Simulation summary

Formula	Space group	System	Theory	Energy in PBEsol above the mixture of its competing phases [meV per atom]
Cs₃LaF₆	Ia3̄, cubic	compare: mixture	PBEsol against the same mixture relaxed again	18
Sc₆Hf₂WC₈	P3̄1m, trigonal	compare: mixture	PBEsol against the same mixture relaxed again	46
NaAuIn3Pb	Cmcm	compare: mixture	PBEsol against the same mixture relaxed again	-2
Zr₂Ni₂Sn	P4/mbm, tetragonal	compare: mixture	PBEsol against the same mixture	14
PbAl4O7	C2/c	compare: mixture	PBEsol against the same mixture relaxed again	59
NbZnAl2	P4/mmm	compare: mixture	PBEsol against the same mixture relaxed again	66
Al13O20	C2/m	compare: mixture	PBEsol against the same mixture relaxed again	67
Ta4CN3	P63/mmc	compare: mixture	PBEsol against the same mixture relaxed again	32
ZnIn₆Al₂SnN₁₀	P1, triclinic	compare: mixture	PBEsol against the same mixture relaxed again	22
Sc₉V₆C₁₄	C2/m, monoclinic	compare: mixture	PBEsol against the same mixture relaxed again	12
Pt₃Rh₆Se₁₆	P2/m, monoclinic	compare: mixture	PBEsol against the same mixture relaxed again	48
Ca₄Hf₃Ta₂N₁₀	C2/m, monoclinic	compare: mixture	PBEsol against the same mixture relaxed again	31
Y₄Te₄I	I4/m, tetragonal	compare: mixture	PBEsol against the same mixture relaxed again	39
TaFe₃	P6₃/mmc, hexagonal	compare: mixture	PBEsol against the same mixture relaxed again	156
Cs₁₁Sb₃O₁₃	P1, triclinic	compare: mixture	PBEsol against the same mixture relaxed again	33
Ta₄N₅	I4/m, tetragonal	compare: mixture	PBEsol against the same mixture relaxed again	-4
Lu15MgTi7SbO40	P1	compare: mixture	PBEsol against the same mixture relaxed again	69
Zr₂MoAl₃	P6₃/mmc, hexagonal	compare: mixture	PBEsol against the same mixture relaxed again	59
BaCoGeO	P4/nmm, tetragonal	compare: mixture	PBEsol against the same mixture relaxed again	63
La4CuSb4	P-43m	compare: mixture	PBEsol against the same mixture relaxed again	14
Zn₁₄AuHf₁₃O₄₂	P1, triclinic	compare: mixture	PBEsol against the same mixture relaxed again	93
Mn₂InN	P6₃/mmc, hexagonal	compare: mixture	PBEsol against the same mixture relaxed again	46
HfCo₂B₂	I4/mmm, tetragonal	compare: mixture	PBEsol against the same mixture relaxed again	-104
FeCo2Si3	Cmmm	compare: mixture	PBEsol against the same mixture relaxed again	140